cubic GaSb (F-43m, #216) (in compression along [110], other stresses relaxed) was studied in DFT-r2SCAN, where its σ_true (compression positive) at compressive strain ε = 0.8% equals 0.72 GPa, its σ_true (compression positive) at compressive strain ε = 2% equals 1.89 GPa, its σ_true (compression positive) at compressive strain ε = 4% equals 3.99 GPa, its σ_true (compression positive) at compressive strain ε = 6% equals 6.26 GPa, its σ_true (compression positive) at compressive strain ε = 8% equals 8.68 GPa and its σ_true (compression positive) at compressive strain ε = 10% equals 11.3 GPa.